Computed values

Q: What does r2SCAN+rVV10 give for a neutral N vacancy defect (Vac_N) (site 5 of 6) in AlGa₃B₄N₈ (space group Cm, No. 8) (supercell of 32 atoms)?
A: The total spin moment per cell is 1 μB and the largest atomic spin magnetic moment is 0.074 μB.

Q: What does AM05 give for CuAgCaSi₂ (space group I4̄m2, No. 119)?
A: The formation energy from the elements is -0.36 eV/atom.

Q: What does GGA-PBEsol give for neutral interstitial vanadium in VCsI₃ (space group P6₃/mmc, No. 194) (supercell of 30 atoms) (remark: not the ground state; doubtful: two programs disagree under PBEsol)?
A: The largest atomic spin magnetic moment is 2.689 μB.

Q: What does rVV10 give for W-site Sb (Sb_W) in VMo₂WTe₈ (space group P6̄m2, No. 187) (on 1 of 4 sublattice sites) (remark: doubtful)?
A: The ΔE_sub is 2.07 eV.

Task: estimate the r2SCAN+D3(BJ)-ATM result for Hf2ZrTaS8 (space group C2/m).
Answer: formation energy from the elements -1.70 eV/atom

Task: estimate the r2SCAN meta-GGA result for Co₂CsP₂ (space group I4/mmm, No. 139).
Answer: a-axis length 3.674 Å, cell parameter along the c axis 14.58 Å, density 5.277 g cm⁻³, ⟨d_NN⟩ 2.462 Å and minimum distance between any two atoms 2.182 Å

Q: What does GGA-PBEsol give for AgAlSSe (space group Cc)?
A: The electron effective mass is 0.16 m_0.

Q: What does non-SCC DFTB (tight binding) give for a (110)-oriented pyrite-type SiN₂ surface (9.4 Å thin film)?
A: The surface energy γ is -1.27 J/m^2.

Task: estimate the HSE06 hybrid DFT result for MoNbHf₄N₆ (space group Amm2, No. 38).
Answer: DOS near E_F (about ±0.4 eV) 0.201 states/eV per atom

Q: What does r2SCAN+rVV10 give for SrFeRuO6 (space group P312)?
A: The largest atomic spin magnetic moment is 2.599 μB.

Q: What does GGA-PBEsol give for Ge-site Al (Al_Ge) (site 1 of 3) in GeSiCSn (space group Cm, No. 8) (on 1 of 6 sublattice sites)?
A: The ΔE_sub is 0.76 eV.

Q: What does r2SCAN meta-GGA give for a neutral Sb vacancy (3-fold site) in KSb2Se4 (space group P-1) (28-atom cell, from the pure elements) (remark: doubtful: it includes the strain energy of another functional's geometry)?
A: The ΔE_f is 1.88 eV.

Q: What does GGA-PBEsol give for NiCu₅Se₈ (space group F4̄3m, No. 216)?
A: The formation energy from the elements is -0.08 eV/atom.

Q: What does N12 give for a (100)-oriented AlPt₇Ge₂ surface (space group I4/mmm, No. 139) (7.9 Å thin film)?
A: The DOS near E_F (about ±0.2 eV) is 0.562 states/eV per atom.

Task: estimate the GGA-PBEsol result for CrK₃H₆ (space group Fm3̄m, No. 225).
Answer: frequency of the lowest Γ-point optical mode (negative values denote imaginary frequencies) 15.12 cm⁻¹

Task: estimate the MACE-MPA-0 (machine-learned potential) result for Y₄CBiSb (space group Cmcm, No. 63).
Answer: incompressibility 62 GPa